HSE06 run on Cu₂ZnSiS₄ (Pmn2₁), temperature: 300 finished: c-axis κ_l at T = 300 K obtained by solving the BTE at the HSE06 level = 6.87 W m⁻¹ K⁻¹